Task: estimate the r2SCAN+U result for Ba2CrWO6 (No. 139).
Answer: me* 1.20 mₑ

Q: What does r2SCAN give for Rb3PuO4(OH)2·H2O (No. 14)?
A: The stiffness matrix element C46 is -0.3 GPa.